Simulation summary

Formula & Symmetry & Method & Formation enthalpy [eV/atom] \\
\hline
orthorhombic ordered In0.25Al0.75P0.75Sb0.25 & Pmm2 & PBEsol & -0.33 \\
hexagonal Mg4IrPdGe2 & P-6m2 & optB88-vdW & -0.49 \\
Cr6S & P-31m & PBEsol & 0.30 \\
monoclinic K3YLu2Te6 & C2/m & SevenNet-0 (machine-learned potential) & -1.39 \\